Relaxed structures from a DFT study of the reaction ZnEt* → Zn* + Et* (further dissociation; following ZnEt2 → ZnEt* + Et*; the grafted Zn is bonded to one O of the surface) on bare wurtzite ZnO(10-10)

They can include metastable forms and reference structures, such as a clean host or a free molecule. Learned potentials proposed many of the starting structures, and made any amorphous part.

A slab (C4H10O64Zn65), relaxed in r2SCAN+rVV10 with the first 64 atoms held:
143
Lattice="12.9027 0 0 0 10.3924 0 0 0 27.5" pbc="T T F"
O 1.611 1.972 6
O 4.837 1.972 6
O 8.062 1.972 6
O 11.288 1.972 6
O 1.611 7.168 6
O 4.837 7.168 6
O 8.062 7.168 6
O 11.288 7.168 6
Zn 1.607 0.163 6.344
Zn 4.833 0.163 6.344
Zn 8.059 0.163 6.344
Zn 11.284 0.163 6.344
Zn 1.607 5.359 6.344
Zn 4.833 5.359 6.344
Zn 8.059 5.359 6.344
Zn 11.284 5.359 6.344
Zn 3.224 2.578 6.815
Zn 6.45 2.578 6.815
Zn 9.676 2.578 6.815
Zn 12.901 2.578 6.815
Zn 3.224 7.774 6.815
Zn 6.45 7.774 6.815
Zn 9.676 7.774 6.815
Zn 12.901 7.774 6.815
O 3.22 4.541 6.964
O 6.446 4.541 6.964
O 9.672 4.541 6.964
O 12.897 4.541 6.964
O 3.22 9.737 6.964
O 6.446 9.737 6.964
O 9.672 9.737 6.964
O 12.897 9.737 6.964
O 0.003 1.941 8.765
O 3.228 1.941 8.765
O 6.454 1.941 8.765
O 9.68 1.941 8.765
O 0.003 7.137 8.765
O 3.228 7.137 8.765
O 6.454 7.137 8.765
O 9.68 7.137 8.765
Zn -0.001 5.179 8.878
Zn 3.225 5.179 8.878
Zn 6.45 5.179 8.878
Zn 9.676 5.179 8.878
Zn -0.001 10.376 8.878
Zn 3.225 10.376 8.878
Zn 6.45 10.376 8.878
Zn 9.676 10.376 8.878
Zn 1.616 2.556 9.675
Zn 4.841 2.556 9.675
Zn 8.067 2.556 9.675
Zn 11.293 2.556 9.675
Zn 1.616 7.752 9.675
Zn 4.841 7.752 9.675
Zn 8.067 7.752 9.675
Zn 11.293 7.752 9.675
O 1.612 4.53 9.758
O 4.838 4.53 9.758
O 8.064 4.53 9.758
O 11.289 4.53 9.758
O 1.612 9.726 9.758
O 4.838 9.726 9.758
O 8.064 9.726 9.758
O 11.289 9.726 9.758
O 11.271 7.119 11.538
O 1.622 1.942 11.562
O 4.834 1.926 11.564
O 8.065 1.924 11.562
O 11.279 1.946 11.562
Zn 1.623 5.165 11.638
Zn 4.84 5.165 11.642
Zn 8.073 5.174 11.643
Zn 11.274 5.155 11.638
O 1.623 7.132 11.554
O 4.835 7.144 11.578
O 8.098 7.151 11.584
Zn 1.661 10.364 11.604
Zn 11.243 10.37 11.603
Zn 4.83 10.339 11.659
Zn 8.065 10.337 11.652
Zn 0 2.612 12.408
Zn 6.451 2.581 12.441
Zn 12.878 7.732 12.444
Zn 6.468 7.775 12.448
O -0.001 9.706 12.385
Zn 3.232 2.586 12.458
Zn 9.665 2.588 12.455
O 6.456 4.542 12.545
O 0 4.554 12.535
Zn 3.21 7.775 12.474
Zn 9.728 7.769 12.528
O 3.23 4.544 12.56
O 9.674 4.545 12.574
O 3.211 9.74 12.6
O 6.448 9.736 12.569
O 9.686 9.741 12.58
Zn 0.019 10.337 14.183
O 12.897 1.913 14.31
O 12.869 7.186 14.311
O 3.201 1.928 14.373
O 6.451 1.945 14.361
O 9.684 1.91 14.365
O 6.464 7.15 14.374
O 3.196 7.172 14.404
O 9.768 7.203 14.434
Zn 3.216 5.196 14.508
Zn 6.455 5.177 14.496
Zn 9.7 5.232 14.523
Zn 12.889 5.239 14.467
Zn 9.699 10.329 14.512
Zn 6.447 10.369 14.522
Zn 3.155 10.354 14.562
Zn 11.294 2.763 14.936
Zn 1.581 2.768 14.953
Zn 4.824 2.753 14.966
Zn 8.077 2.767 14.958
Zn 8.102 7.938 14.992
Zn 4.845 7.962 14.976
Zn 1.55 7.914 15.074
O 1.59 4.574 15.291
O 4.834 4.568 15.298
O 8.079 4.578 15.299
O 11.309 4.556 15.305
O 4.807 9.776 15.324
O 8.074 9.761 15.328
O 11.395 9.775 15.298
O 1.467 9.784 15.359
Zn 11.336 7.704 15.574
Zn 12.417 10.226 16.794
H 0.839 6.18 16.918
H 1.146 7.91 17.273
C 11.933 7.313 17.436
C 0.534 7.028 17.543
H 11.382 6.423 17.755
H 2.3 0.049 18.039
H 0.387 1.754 18.089
H 11.651 8.098 18.15
C 0.238 0.699 18.351
H 0.857 6.783 18.562
C 1.552 0.083 18.835
H 12.389 0.693 19.144
H 1.409 9.452 19.187
H 1.975 0.655 19.666

A slab (C4H10O64Zn65), relaxed in r2SCAN+rVV10 with the first 64 atoms held:
143
Lattice="12.9027 0 0 0 10.3924 0 0 0 27.5" pbc="T T F"
O 1.611 1.972 6
O 4.837 1.972 6
O 8.062 1.972 6
O 11.288 1.972 6
O 1.611 7.168 6
O 4.837 7.168 6
O 8.062 7.168 6
O 11.288 7.168 6
Zn 1.607 0.163 6.344
Zn 4.833 0.163 6.344
Zn 8.059 0.163 6.344
Zn 11.284 0.163 6.344
Zn 1.607 5.359 6.344
Zn 4.833 5.359 6.344
Zn 8.059 5.359 6.344
Zn 11.284 5.359 6.344
Zn 3.224 2.578 6.815
Zn 6.45 2.578 6.815
Zn 9.676 2.578 6.815
Zn 12.901 2.578 6.815
Zn 3.224 7.774 6.815
Zn 6.45 7.774 6.815
Zn 9.676 7.774 6.815
Zn 12.901 7.774 6.815
O 3.22 4.541 6.964
O 6.446 4.541 6.964
O 9.672 4.541 6.964
O 12.897 4.541 6.964
O 3.22 9.737 6.964
O 6.446 9.737 6.964
O 9.672 9.737 6.964
O 12.897 9.737 6.964
O 0.003 1.941 8.765
O 3.228 1.941 8.765
O 6.454 1.941 8.765
O 9.68 1.941 8.765
O 0.003 7.137 8.765
O 3.228 7.137 8.765
O 6.454 7.137 8.765
O 9.68 7.137 8.765
Zn -0.001 5.179 8.878
Zn 3.225 5.179 8.878
Zn 6.45 5.179 8.878
Zn 9.676 5.179 8.878
Zn -0.001 10.376 8.878
Zn 3.225 10.376 8.878
Zn 6.45 10.376 8.878
Zn 9.676 10.376 8.878
Zn 1.616 2.556 9.675
Zn 4.841 2.556 9.675
Zn 8.067 2.556 9.675
Zn 11.293 2.556 9.675
Zn 1.616 7.752 9.675
Zn 4.841 7.752 9.675
Zn 8.067 7.752 9.675
Zn 11.293 7.752 9.675
O 1.612 4.53 9.758
O 4.838 4.53 9.758
O 8.064 4.53 9.758
O 11.289 4.53 9.758
O 1.612 9.726 9.758
O 4.838 9.726 9.758
O 8.064 9.726 9.758
O 11.289 9.726 9.758
O 11.282 7.12 11.539
O 1.618 1.937 11.562
O 4.836 1.927 11.562
O 8.06 1.924 11.558
O 11.294 1.944 11.562
Zn 1.618 5.171 11.638
Zn 4.842 5.163 11.643
Zn 8.069 5.169 11.641
Zn 11.281 5.155 11.639
O 1.604 7.143 11.571
O 4.846 7.141 11.575
O 8.08 7.141 11.566
Zn 8.056 10.339 11.643
Zn 1.643 10.356 11.616
Zn 11.271 10.366 11.611
Zn 4.837 10.342 11.655
Zn 0.007 2.612 12.421
Zn 6.451 2.582 12.441
Zn 9.669 2.576 12.439
Zn 3.23 2.585 12.451
Zn 12.862 7.743 12.477
Zn 3.222 7.779 12.45
Zn 6.475 7.769 12.47
Zn 9.707 7.774 12.488
O 0.002 9.716 12.457
O 9.686 9.745 12.547
O 3.227 4.545 12.555
O 6.455 4.541 12.552
O 9.674 4.529 12.551
O 0.003 4.56 12.552
O 3.217 9.741 12.585
O 6.449 9.732 12.567
O 0.004 1.928 14.331
O 9.683 1.9 14.35
O 9.73 7.179 14.349
Zn 0.038 10.355 14.285
O 3.208 1.938 14.368
O 6.456 1.935 14.355
O 6.475 7.149 14.392
O 3.216 7.161 14.377
O 12.846 7.187 14.374
Zn 3.226 5.189 14.503
Zn 6.46 5.179 14.503
Zn 9.688 5.224 14.483
Zn 12.894 5.224 14.498
Zn 9.667 10.316 14.464
Zn 3.189 10.365 14.543
Zn 6.46 10.355 14.519
Zn 11.285 2.763 14.921
Zn 1.596 2.784 14.964
Zn 4.838 2.752 14.964
Zn 8.08 2.758 14.95
Zn 1.578 7.941 14.982
Zn 4.852 7.961 14.978
Zn 8.12 7.903 15.079
O 1.602 4.59 15.312
O 4.84 4.564 15.305
O 8.083 4.566 15.3
O 11.29 4.556 15.293
O 4.822 9.774 15.327
O 8.077 9.751 15.333
O 11.352 9.761 15.282
O 1.533 9.768 15.355
Zn 11.292 7.66 15.54
H 8.859 6.479 16.964
Zn 12.066 10.023 16.951
C 10.847 7.26 17.438
H 8.875 8.223 17.388
C 9.321 7.243 17.608
H 11.259 6.271 17.653
H 1.946 9.685 18.103
H 11.285 7.932 18.187
C 12.878 0.059 18.627
H 0.265 1.113 18.618
H 9.005 6.99 18.626
H 0.918 8.499 18.901
C 1.192 9.557 18.881
H 12.132 10.339 19.419
H 1.658 9.786 19.843
